Calculated properties

[HSE06-D3(BJ)//r2SCAN+rVV10] bare InP(110), reaction H2O → OH* + H* (dissociative adsorption), 1.47 nm² cell (remark: not checked against measurements): E_ads before reaction (negative = bound) = -0.92 eV, E_rxn (product vs. separated reactants) = 0.61 eV, E(product, best site found) − E(separated reactants) = -0.40 eV
[optB88-vdW//rev-vdW-DF2] reaction Mo(CH2CHCH2)Cp(CO)2* + O* → MoCp(CO)2* + CH2CH(CH2)O* on Mo(321) precovered with 10.8 O per nm², 1.67 nm² cell (remark: the same calculation in rev-vdW-DF2 missed its lab check on clean surfaces' barriers; an adsorbed state may be short-lived; it may split as it lands; the barrier may be far too high, as the path may not begin at the reactant's lowest pose; the surface itself rearranges; the program warned about an electronic state; the layer rearranges into a higher form than its reference, and a lower one may exist; the path's real top is probably higher; only an estimate, as no saddle converged; further bonds break past the saddle): activation energy relative to the separately adsorbed reactants = 4.56 eV
[LAK with a full core hole on r2SCAN geometries] amorphous indium gallium oxide with an atomic In:Ga ratio of 3:1, O atom (of a hydroxyl; neighbours In at 2.29 Å (which has 6 O), In at 2.40 Å (6 O), In at 2.44 Å (6 O); H at 0.981 Å; 0.98 Å from the defect) at interstitial H (charge +1; as a hydroxyl; nearest metals In at 2.5 Å, In at 2.7 Å, In at 2.9 Å, In at 3.2 Å and In at 3.3 Å) (remark: such values missed their lab check; a learned potential made the glass): O K-edge NEXAFS onset shift referenced to the same atom without the defect = 1.91 eV, change in oxygen K-edge X-ray absorption centroid energy from that of the same atom without the defect = 1.25 eV
[hybrid DFT (HSE06)] gallium(III) arsenide (GaAs), vacancy-C pair (V(As)–C(As)), charge -1, spin 1/2, about C1 symmetry, nucleus: Ga with 3 As at 2.50 to 2.61 Å and 1 Ga at 2.84 Å, 3.56 Å from the atom with the most spin (remark: this charge is never the stable one; the isotropic part lacks core polarization): ⁶⁹Ga principal hyperfine coupling constant (smallest in magnitude) = 264 MHz, ⁶⁹Ga principal hyperfine coupling constant (second largest in magnitude) = 271 MHz, principal value of A(⁶⁹Ga) with the greatest magnitude = 295 MHz
[HSE06 on r2SCAN geometries] Ce-doped α-Ga2O3 (R-3c) with 3.12% of the Ga sites substituted (1.3×10²¹ cm⁻³), periodic array of neutral dopants, at the undoped r2SCAN lattice, no spin-orbit coupling (remark: not checked against measurements; the valence band edge is ill-defined): calculated center energy of the second-lowest majority-spin in-gap band relative to Ev = 3.71 eV, calculated bottom of the second-lowest majority-spin impurity band in the gap above the valence band edge = 3.71 eV, calculated top of the second-lowest majority-spin impurity band in the band gap, measured from the valence-band maximum = 3.71 eV, filling of the second-lowest spin-majority impurity band within the gap = 100 %, Ce weight of the second-lowest majority-spin in-gap impurity band = 98 %, fraction of the second-lowest majority-spin in-gap impurity band localized on the neighbors of Ce = 1 %
[r2SCAN + Kubo-Greenwood on PBEsol geometries] metallic rhodium (Rh) in Fm-3m, #225, randomly distributed Zn_Rh substitutional defects, 5.8 per 100 lattice sites, atoms at rest, averaged over directions: residual electrical resistivity = 18.3 μΩ·cm, residual resistivity per unit defect concentration = 3.2 μΩ cm per % of sites
[transition-state theory on rev-vdW-DF2 with r2SCAN+rVV10's prefactor] single S adatom on unpassivated W-terminated WC(0001) (remark: the same calculation in r2SCAN+rVV10 missed its lab check on barriers): rate constant k_hop(25 °C) per path, easiest direction = 0.086 s⁻¹, rate constant k_hop(100 °C) per path, easiest direction = 53 s⁻¹, rate constant k_hop(250 °C) per path, easiest direction = 82000 s⁻¹, rate constant k_hop(400 °C) per path, easiest direction = 4.8e+06 s⁻¹
[LC-ωPBE-D3(BJ)/SMD//B3LYP-D4] H3PO4-induced splitting of ZrF3-OZr(OH)3 (ZrO2 model cluster) at its Zr–O bond under aqueous conditions, 3 further explicit waters, etchant at 1 mol/L, an alternative to the lowest path found, a path on which the metal first binds the new group (remark: this method missed its lab check; the metal has fewer neighbors than in many solids, so may react far more easily than its film; the metal may hold too few waters; ωB97M-V's barriers on metals are below measured ones; forms with a further bridge, which can be much lower, were left out): maximum Gibbs energy rise from the reactants or any minimum to a later transition state at 25 °C = 45.0 kJ mol⁻¹
[DFT-PBEsol] clean (2 × 1) Si(001) surface, band of the Si-B stretch of BH2 bonded to Si and Sn (one mode per cell) at the reacting site after the step BH3(g) → BH2* + H* (at the two atoms of one dimer (bare Si and bare Sn)), 2.4 nm² cell (remark: the product may have lower forms): harmonic normal-mode frequency = 521 cm-1
[DFT (r2SCAN)] osmium (Os) in P63/mmc, #194, (0001) intrinsic stacking fault of type I2 with an F interstitial: fluorine Bader net charge at the most energetically favourable site within the fault = -0.72 e, nearest-neighbour distance of F at the lowest-energy site in the fault = 1.995 Å, Bader charge of F far from the fault = -0.72 e, F nearest-neighbour distance far from the fault plane = 1.937 Å, defect relaxation volume away from the fault, in the bulk-like region = 13.0 Å^3
[DFT (r2SCAN)] amorphous In-Ga-Zn oxide (In:Ga:Zn = 4:1:1), In atom (bonded to 6 O; 3.10 Å from the defect) at an O vacancy holding two H (charge +2; as one H on metal and a hydroxyl; the missing O was bonded to 3 In; nearest metals In at 2.1 Å, In at 2.1 Å, In at 2.2 Å, In at 3.0 Å and In at 3.5 Å) (remark: such values missed their lab check, which had only other elements; a learned potential made the glass; the structure isn't a minimum in HSE06): C_Q(¹¹⁵In) = 113 MHz, electric field gradient asymmetry parameter = 0.58
[LAK ΔSCF on r2SCAN geometries] amorphous In-Ga-Zn oxide (In:Ga:Zn = 2:1:1), hydroxyl's O at interstitial H (charge -1; with two electrons trapped on metals) (remark: a learned potential made the glass; most sites may ionize in a larger cell; some sites aren't minima in HSE06; most sites include a lasting rearrangement of the glass; most sites are probably less stable than at charge +1): 1σ spread of the O 1s core-level binding-energy shift over 33 sites = 0.58 eV